DFT results

rev-vdW-DF2 gives H atom transfer from adsorbed CH3C(CH2)NH2 to the Si-terminated CoSi2(111) surface, leaving CH2C(CH2)NH2* (remark: not checked against measurements) a ΔE of reaction with adsorbates at infinite separation of -0.12 eV.
r²SCAN+rVV10 predicts that the reaction C5H7O2* + NH3 → Hacac + NH2* at a full inhibitor layer of acetylacetone (enol) (bound by Hacac → C5H7O2* + ½ H2; 2.5 per nm²) on bare ruthenium(0001) (1.57 nm² surface unit cell) (remark: this method missed its lab check on layers' densities and losses) has a reaction energy to the adsorbed products, relative to the separated reactants of -0.07 eV, a ΔE, separated reactants → separated products of 1.22 eV, a ΔE, separated reactants → separated products, annealed surface of 1.10 eV and a desorption energy of the gaseous by-product of 1.28 eV.
optB88-vdW//rev-vdW-DF2 gives the reaction NH2* → NH* + H* on Al/Sc-terminated Al3Sc(111) (remark: not checked against measurements) a ΔE of reaction with adsorbates at infinite separation of -0.65 eV.
rev-vdW-DF2//r²SCAN+rVV10 gives the reaction MoCl4* + H2 → MoHCl3* + HCl on wurtzite CoO(0001) with 5.7 bridging OH per nm² (a model of cobalt's native oxide), carrying the product of MoCl5 → MoCl4* + Cl* (1.40 nm² cell) (remark: not checked against measurements; other bonds change too; the precursor's own reaction is doubtful; this method nearly closes the oxide's gap) a reaction energy to the adsorbed products, relative to the separated reactants of 0.50 eV, a ΔE, separated reactants → separated products of 1.34 eV and a desorption energy of the gaseous by-product of 0.84 eV.
r²SCAN+rVV10//rev-vdW-DF2 gives Al(CH3)3F* + RhF5* -> Al(CH3)2F* + Rh(CH3)F5* on Al/Rh-terminated RhAl (110) (remark: this method puts whole depositions too far uphill) a ΔE of reaction with adsorbates at infinite separation of 0.46 eV.
RPBE//rev-vdW-DF2 predicts that H atom transfer from adsorbed TaHF4 to the Al-terminated Al3Ta(110) surface, leaving TaF4* (remark: this method puts whole depositions too far uphill) has a ΔE of reaction with adsorbates at infinite separation of 0.26 eV.
rev-vdW-DF2 predicts that *N2O → *NO + *N over Ni(111) (remark: not checked against measurements) has a ΔE of reaction with adsorbates at infinite separation of -1.65 eV.
r²SCAN+rVV10//rev-vdW-DF2 gives the elementary step MoO2* → MoO* + O* on Si-covered Mo(321) with 16.2 preadsorbed Si atoms per nm² (1.11 nm² surface supercell) (remark: this method puts whole depositions too far uphill; the surface itself rearranges) a ΔE of reaction with adsorbates at infinite separation of 0.08 eV.